With TASK, we obtain for interstitial O near the interface of SiO2 with the polar 4H-SiC faces, (0001) and (000-1) (4H-SiC (0001) Si-face/SiO2, interface 1, 4.6 Å into the 4H-SiC, charge 0 bonded to 1 C and 1 Si, charge -2 bonded to 3 Si) (remark: one site in one model; shallow levels aren't counted) a stable charge with the Fermi level at the VBM of 4H-SiC of 0.00 e and a stable charge with the Fermi level at the CBM of 4H-SiC of -2 e. With r2SCAN, we obtain for the F-In pair (F_N–In_Ga) in GaN (charge +2, Cs symmetry, atom: the defect's F, with 3 Ga and 1 In as neighbours) an on-site force constant (stiffest axis, with all other atoms held) of 6.19 eV/Å², an on-site force constant (middle axis, with all other atoms held) of 3.92 eV/Å² and an on-site force constant (softest axis, with all other atoms held) of 3.59 eV/Å². Calculations on vanadium (V, which isn't a vacancy) on Hf's site in HfSiO4 in I41/amd (charge -1, spin 1, about Cs symmetry, nucleus: O with 1 Si at 1.62 Å, 1 Hf at 2.10 Å and 1 V at 2.28 Å, 2.28 Å from the atom with the most spin) with r2SCAN on HSE06 geometries yield a net spin on the atom (in its Voronoi cell) of -0.008 electrons. Calculations on the F-Zr pair (F_O–Zr_Hf) in m-HfO2 (charge 0, spin 1/2, on the O site with 3 Hf at a mean 2.08 Å, about C1 symmetry, nucleus: Hf with 7 O at 2.04 to 2.25 Å, 5.79 Å from the atom with the most spin) with HSE06 yield a net spin on the atom (in its Voronoi cell) of 0.002 electrons and a net d spin on the atom (in its PAW sphere) of 0.002 electrons. Calculations on an O atom (neighbours Ga at 1.82 Å (which has 4 O), Ga at 1.87 Å (4 O), Ga at 1.99 Å (5 O)) in a-InGaZnO (In:Ga:Zn = 1:4:1) (defect-free, melt-quenched sample 1, broadened by 1 eV, energy scale aligned to the experimental peak of ZnO) with LAK with a full core hole on r2SCAN geometries (remark: such values missed their lab check; a learned potential made the glass) yield an onset of the O K-edge absorption (where the cross-section reaches 0.25 Mb) of 532.76 eV, a centroid of the O K-edge absorption (over 528 to 548 eV) of 538.92 eV, a peak energy of the O K-edge absorption (1st of 2 peaks) of 535.1 eV and a peak energy of the O K-edge absorption (2nd of 2 peaks) of 539.8 eV. Calculations on the Sc-vacancy pair (Sc_Hf–Va_O) in HfZrO4 in No. 7 (polar orthorhombic phase, Hf and Zr in alternate (001) planes, charge 0, spin 1/2, on the O site with 2 Hf and 1 Zr at a mean 2.11 Å, about C1 symmetry, nucleus: Zr with 7 O at 2.04 to 2.28 Å, 3.54 Å from the atom with the most spin) with HSE06 (remark: the isotropic part is numerically unsure by about 3 MHz; the isotropic part lacks core polarization) yield a principal ⁹¹Zr hyperfine value (smallest in size) of -10.7 MHz, a principal ⁹¹Zr hyperfine value (middle in size) of -11.5 MHz and a principal ⁹¹Zr hyperfine value (largest in size) of -12.7 MHz. Calculations on the reaction Ru(EtCp)(dmpd)* → Ru(cyclo[C(CHCH3)CHCHCHCH])(dmpd)* + H* on Ru(0001) precovered with 7.5 CO per nm² (1.59 nm² cell, dmpd: 2,4-dimethylpentadienyl) with RPBE//rev-vdW-DF2 (remark: any barrier to entering the layer is left out) yield an energy of the transition state relative to the gas-phase reactant of 2.58 eV. Calculations on Cu on Zn's site next to Ga on Zn's site in wurtzite ZnO in P63mc (charge +1, spin 1/2, about C1 symmetry, nucleus: Cu with 4 O at 1.91 to 2.20 Å, part of the defect and with the most spin) with r2SCAN on HSE06 geometries (remark: not checked against measurements) yield a quadrupole coupling eQVzz/h of ⁶³Cu of 100 MHz. With HSE06, we obtain for an interstitial Hf atom in zinc-blende BAs (most stable configuration on the diffusion path) (remark: not checked against measurements) a lowest principal value of the elastic dipole (positive if it expands the crystal) (charge +2, Fermi level at the valence band top) of 21.8 eV, a middle principal value of the elastic dipole (positive if it expands the crystal) (charge +2, Fermi level at the valence band top) of 26.6 eV and a highest principal value of the elastic dipole (positive if it expands the crystal) (charge +2, Fermi level at the valence band top) of 26.6 eV. With HSE06 ΔSCF on r2SCAN+rVV10 geometries, we obtain for an Al atom (in C4H10AlO; bonded to O and C, and to 2 Ge of the surface) of the adsorbed product of the step AlMe2(OiPr) → AlMe(OiPr)* + Me* on bare Ge(100) in the p(2×2) buckled-dimer reconstruction (adsorbate coverage of 0.78 per nm²) (remark: not checked against measurements; the product may have lower forms) a core-level Al 2p3/2 binding-energy shift (relative to Al bonded to O and 2 C in gaseous AlMe2(OiPr)) of -0.77 eV. With HSE06, we obtain for the Al-Al pair (Al_Ge–Al_Ge) in α-quartz GeO2 (most stable configuration of each charge state) (remark: the supercell may bias an open shell's anisotropy; not checked against measurements) a change in formation energy at a hydrostatic volume change of -1.5% (charge -1, Fermi level at the valence band top) of 38 meV, a change in formation energy at a hydrostatic volume change of +1.5% (charge -1, Fermi level at the valence band top) of -42 meV, a change in formation energy at -2% biaxial strain in the (001) plane (charge -1, Fermi level at the valence band top) of 82 meV, a change in formation energy at +2% biaxial strain in the (001) plane (charge -1, Fermi level at the valence band top) of -125 meV, a change in formation energy at -1% strain under uniaxial stress along [100] in the most favourable orientation (charge -1, Fermi level at the valence band top) of 14 meV and a change in formation energy at +1% strain under uniaxial stress along [100] in the most favourable orientation (charge -1, Fermi level at the valence band top) of -31 meV. Calculations on interphase-boundary diffusion of O along coincidence-matched Ir(111)/N-terminated WC-prototype TaN(0001) (near-coincidence 16:13 cell, rotated through 13.9°, TaN layer under 2.7% and 2.7% in-plane strain) with RPBE (remark: the same calculation in r2SCAN missed its lab check; an idealized interface) yield an energy of the substitutional O above the most stable state of O there of 0.35 eV.